Calculated properties

* alpha-Al₂O₃ in R3̄c, no. 167, substitutional P impurity at the O site (PO), charge state +1: r2SCAN (remark: such values missed their lab check, which had only other elements) Al 2p binding energy shift relative to defect-free bulk in the initial-state approximation (single atom 2.1 Å from the defect centre) -0.22 eV, initial-state Al 2p core-level binding-energy shift relative to the perfect crystal (single atom 2.2 Å from the defect center, lower value of the 2 inequivalent sites at that distance) -0.15 eV, initial-state Al 2p core-level shift (CLS, binding-energy scale) from pristine bulk for one atom in the shell 2.2 Å from the defect center, higher in value of the shell's 2 site classes 0.35 eV, Al 2p binding energy shift relative to defect-free bulk in the initial-state approximation (single atom 2.3 Å from the defect centre) 0.16 eV, Al 2p binding energy shift relative to defect-free bulk in the initial-state approximation (single atom 3.0 Å from the defect centre) 0.58 eV, Al 2p binding energy shift relative to defect-free bulk in the initial-state approximation (single atom 3.1 Å from the defect centre) 0.63 eV
* 2H-AlN, Al self-interstitial (Alᵢ), charge state +3: r2SCAN (remark: such values missed their lab check, which had only other elements) Al 2p binding energy shift relative to defect-free bulk in the initial-state approximation (single atom 0.0 Å from the defect centre) 3.15 eV, average initial-state Al 2p core-level shift (CLS, binding-energy scale) from pristine bulk for 2 atoms in the shell 2.4 Å from the defect center, lower in value of the shell's 2 environments 1.98 eV, initial-state Al 2p core-level shift (CLS, binding-energy scale) from pristine bulk for one atom in the shell 2.4 Å from the defect center, higher in value of the shell's 2 site classes 2.14 eV, Al 2p ΔBE (initial state, defective minus perfect crystal, 2-atom average at 2.5 Å from the defect center) 1.48 eV, Al 2p binding energy shift relative to defect-free bulk in the initial-state approximation (single atom 2.7 Å from the defect centre) 1.62 eV, Al 2p ΔBE (initial state, defective minus perfect crystal, 2-atom average at 3.6 Å from the defect center) 1.45 eV